{"formula": "orthorhombic Zr₂WGe₆", "sg": "C222, #21", "xc": "HSEsol", "average DOS within approximately ±0.2 eV of the Fermi level [states/eV per atom]": 0.195}
{"formula": "tetragonal SmAu₂Ge₂", "sg": "I4/mmm, #139", "xc": "DFT-PBEsol", "average DOS within approximately ±0.2 eV of the Fermi level [states/eV per atom]": 2.172, "spin polarisation near the Fermi level [%]": 86.08, "largest single-site spin moment (m_max) [μ_B]": 5.438}
{"formula": "cubic TaIr", "sg": "Pm3̄m, #221", "xc": "rSCAN", "average DOS within approximately ±0.2 eV of the Fermi level [states/eV per atom]": 1.267, "⟨vF⟩ [10⁵ m/s]": 4.979}
{"formula": "trigonal CoIr₂In₃", "sg": "P3̄m1, #164", "case": "keeping the CoNi₂In₃ lattice", "xc": "HSEsol", "average DOS within approximately ±0.2 eV of the Fermi level [states/eV per atom]": 0.279, "spin polarisation near the Fermi level [%]": 32.46, "largest single-site spin moment (m_max) [μ_B]": 1.692}
{"formula": "trigonal Ru₂Ga₂Ge", "sg": "P3̄m1, #164", "case": "keeping the Co₂Ga₂Ge lattice", "xc": "AM05", "average DOS within approximately ±0.2 eV of the Fermi level [states/eV per atom]": 0.411}
{"formula": "trigonal Ti₂VSSe₅", "sg": "P3m1, #156", "xc": "r²SCAN+D3(BJ)", "average DOS within approximately ±0.2 eV of the Fermi level [states/eV per atom]": 0.343, "spin polarisation near the Fermi level [%]": 52.78, "largest single-site spin moment (m_max) [μ_B]": 1.368}
{"formula": "cubic Rb₂LiCdF₆", "sg": "Fm3̄m, #225", "xc": "DFT (r2SCAN)", "average DOS within approximately ±0.2 eV of the Fermi level [states/eV per atom]": 0.729}
{"formula": "rhombohedral GST-124", "sg": "R3̄m, #166", "case": "under biaxial strain of +3% in the (0001) plane", "xc": "DFT (r2SCAN)", "average DOS within approximately ±0.2 eV of the Fermi level [states/eV per atom]": 0.450, "average of the two in-plane principal stresses (tension taken as positive) [GPa]": 1.434}
{"formula": "tetragonal Ta₄AlGe", "sg": "I422, #97", "xc": "DFT (r2SCAN)", "average DOS within approximately ±0.2 eV of the Fermi level [states/eV per atom]": 0.550}
{"formula": "tetragonal Ir₄HgAl₃", "sg": "P4/mmm, #123", "xc": "DFT (LDA)", "average DOS within approximately ±0.2 eV of the Fermi level [states/eV per atom]": 0.253}
{"formula": "hexagonal Mn₄NiC₂As", "sg": "P6̄m2, #187", "case": "ε_biax = +1.6% in the (112̄0) plane, all other strains zero", "xc": "hybrid DFT (HSE06)", "average DOS within approximately ±0.2 eV of the Fermi level [states/eV per atom]": 0.424, "spin polarisation near the Fermi level [%]": -22.02, "largest single-site spin moment (m_max) [μ_B]": 2.884}
{"formula": "hexagonal chromium monoxide", "sg": "P6̄2m, #189", "xc": "TASK", "remark": "not the ground state", "average DOS within approximately ±0.2 eV of the Fermi level [states/eV per atom]": 0.626, "spin polarisation near the Fermi level [%]": 86.20, "largest single-site spin moment (m_max) [μ_B]": 3.823}
{"formula": "monoclinic Ti₃MoSi₄", "sg": "Pm, #6", "case": "ε_biax = -4.5% in the (001) plane, all other strains zero", "xc": "DFT-PBEsol", "average DOS within approximately ±0.2 eV of the Fermi level [states/eV per atom]": 0.508, "strain energy per atom [meV per atom]": 86.17, "average of the two in-plane principal stresses (tension taken as positive) [GPa]": -23.36}
{"formula": "hexagonal YAgSn", "sg": "P6₃mc, #186", "case": "under biaxial strain of +2.4% in the (0001) plane", "xc": "DFT-PBEsol", "average DOS within approximately ±0.2 eV of the Fermi level [states/eV per atom]": 0.189, "strain energy per atom [meV per atom]": 15.26, "average of the two in-plane principal stresses (tension taken as positive) [GPa]": 4.274}
{"formula": "tetragonal VCr₂Mn₃", "sg": "P4/mmm, #123", "case": "shear strain of +1.12% between the [001] and [110] directions", "xc": "DFT (r2SCAN)", "average DOS within approximately ±0.2 eV of the Fermi level [states/eV per atom]": 1.219, "strain energy per atom [meV per atom]": 0.541, "shearing stress (τ) [GPa]": 1.337}
{"formula": "Pb2HgSeTe2", "sg": "I4/mmm", "xc": "DFT (r2SCAN)", "average DOS within approximately ±0.2 eV of the Fermi level [states/eV per atom]": 0.174}